Calculated properties

gaseous WBr4, name: tungsten tetrabromide by binary-encounter-Bethe (BEB) theory on Hartree-Fock orbitals with an ωB97M-V threshold (remark: not checked against measurements; Hartree-Fock's electronic state may differ from DFT's) → maximum of the total ionization cross section σ_ion(E) for electron collisions 19.4 Å², electron kinetic energy at the ionisation cross-section peak (E_peak) 64 eV
RuSi (Pm-3m), interstitial B, most stable site, B next to 2 Si and 4 Ru, B taken from B2H6 with release of H2 by r2SCAN+rVV10 on rescaled r2SCAN geometries (remark: not checked against measurements) → solution energy without ZPE correction 2.86 eV, solution energy including r2SCAN zero-point energy 2.55 eV